Simulation summary

monoclinic AgAuCuSn [P2_1/m], (001)-oriented surface, 10.4 Å slab; r²SCAN+SOC; work function φ: 4.62 eV
Y3Ga [Cmmm]; PBEsol; volume per atom: 26.7 Å^3/atom
monoclinic La4N2SSe2 [C2/m]; GAM (remark: doubtful: it includes the strain energy of another functional's geometry); formation energy per atom: -1.46 eV/atom
chalcopyrite silver indium disulfide, Ru-on-In substitution, 1/8 substitution; r2SCAN; substitution energy E_sub: 2.77 eV